Task: estimate the rev-vdW-DF2//r2SCAN+rVV10 result for the etch step (*Ge)3Ge(OH) + H2O(g) + H2O(g) → (*Ge)2Ge(OH)2 + *GeH + H2O(g) (H2O breaking the Ge-Ge back bond, with a second H2O as the proton's relay) on H-terminated Ge(111) (one H per surface Ge atom) (1.25 nm² cell) (remark: not checked against measurements).
Answer: total adsorption energy of the two co-adsorbed reactants (negative for exothermic adsorption) -0.86 eV, relative energy of the separated products (separated reactants = 0) 0.75 eV, reaction energy ΔE at the most favourable site found (isolated reactants to isolated products) 0.68 eV, ΔE (separated reactants → adsorbed products) 0.44 eV and desorption energy of the gas-phase product 0.31 eV

Task: estimate the DFT (LDA) result for an antiparallel bilayer of MgCl2 on SnS2 in AbC AcB stacking (sites lettered from the bottom, anions in capitals, strained to a common lattice) (remark: not checked against measurements).
Answer: calculated E_gap 1.47 eV

Q: What does LAK on r2SCAN geometries give for crystalline silicon (Fd-3m) with 7.7×10²⁰ cm⁻³ of zinc impurities occupying 1.56% of the lattice sites (periodic array of neutral dopants, at the undoped r2SCAN lattice, no spin-orbit coupling) (remark: not checked against measurements; its carriers are neither clearly free nor bound)?
A: The mag. moment/dopant is 0.90 Bohr magnetons, the magnetic moment of the zinc atom is 0.08 Bohr magnetons and the magnetic moment on the nearest neighbors of Zn is 0.16 Bohr magnetons.

Task: estimate the r2SCAN on HSE06 geometries result for Ga on Hf's site next to La on Hf's site in HfZrO4 [Pc] (polar orthorhombic phase, Hf and Zr in alternate (001) planes, charge -1, spin 1/2, about C1 symmetry, nucleus: O with 1 Ga at 1.93 Å, 1 O at 2.09 Å, 1 Zr at 2.13 Å and 1 La at 2.44 Å, 2.09 Å from the atom with the most spin) (remark: this charge is never the stable one).
Answer: local spin population from Voronoi analysis 0.426 electrons

Task: estimate the PBEsol on rescaled r2SCAN geometries result for cleavage along the (210) plane of NiAl (nickel monoaluminide) [Pm3̄m] (cut between atomic planes 0.64 Å apart, with Ni outermost on one side and Al on the other) (remark: not checked against measurements; may be of another magnetic state).
Answer: relaxed cleavage energy (sum over both faces, 1×1 cell) 4.54 J m-2, rigid decohesion energy (sum over both surfaces, no relaxation) 4.76 J m-2 and maximum traction under rigid separation (estimated at the r2SCAN peak-traction opening) 26.9 GPa

Task: estimate the rev-vdW-DF2 result for the Cl-elimination step cyclo[CH(SiCl)CHCHCHCH]* → cyclo[CH(Si)CHCHCHCH]* + Cl* on a Ti₅Si₃(0001) slab with Si/Ti termination (remark: not checked against measurements; the program warned about an electronic state).
Answer: energy of reaction with all species adsorbed separately -1.25 eV

Q: What does PBEsol at r2SCAN's lattice give for the germanium–lithium complex (Ge_Si–Liᵢ) in diamond cubic silicon (charge +1, C3v symmetry)?
A: The Li–Ge bond length at the defect (64-site supercell, single k-point) is 2.439 Å.

Q: What does RPBE give for a Co adatom on Zr(0001) (remark: the same calculation in r2SCAN+rVV10 missed its lab check on metal adatoms; the adatom is metastable, as it's lower once it enters or rearranges the surface; the program warned about an electronic state; functionals disagree on its spin; the slab's magnetism may be an artefact)?
A: The adsorption energy referenced to the isolated gas-phase atom (negative if bound) is -4.242 eV.

Task: estimate the DFT-HSE06 result for a C vacancy near the interface of nitridated SiO₂ with the polar faces of 4H-SiC (3.2 Å into the 4H-SiC from interface 2, the C face, (000-1), of 4H-SiC against nitrided SiO2, at a site bonded to 4 Si) (remark: one site in one model; includes a wider rearrangement of the stack; the carrier is trapped on other atoms nearby; involves a charge that breaks a bond of the interface's own; not converged with the cell's size; this method missed its lab check; includes rebonding).
Answer: E_opt(+2 → +1) above EV of 4H-SiC 2.41 eV, E(q = +1, geometry of q = +2) − E(q = +1, relaxed geometry) 1.24 eV and mass-weighted displacement ΔQ between charge states +2 and +1 13.9 amu^½ Å

Q: What does r2SCAN+rVV10 on rev-vdW-DF2 geometries give for an ordered monolayer of the amine C12H27N (R-NH2 → RNH2*, R = dodecyl) on bare Ta(110) substrate (5.21 molecules per nm², 2 per cell) (remark: this kind of calculation missed its lab check; such changes were mostly too negative)?
A: The work function difference (coated minus uncoated) is -3.25 eV.

Q: What does r2SCAN+rVV10 on rev-vdW-DF2 geometries give for an ordered monolayer of the thiol C11H22S (R-SH → RS* + ½ H2, R = undec-10-enyl) on bare Au(111) substrate (3.92 molecules per nm², 2 per cell) (remark: this kind of calculation missed its lab check; without the metal adatoms that real thiolates bind; such changes were mostly too negative; without the herringbone reconstruction)?
A: The work function difference (coated minus uncoated) is -1.12 eV.

Task: estimate the DFT-HSE06 result for interstitial oxygen near the interface between HfO₂ and Si(001) (6.5 Å into the amorphous HfO2 from interface 1, the upper (001) face of Si against HfO2, bonded to 3 Hf + 1 O at charge 0, bonded to 3 Hf at charge -2) (remark: one site in one model).
Answer: net spin polarization N↑ − N↓ in charge state 0 0.00 Bohr magnetons, length of the shortest bond formed by the O atom, with O, in the 0 charge state 1.417 Å and net atomic charge on the O atom from IAO population analysis, charge state 0 -0.39 e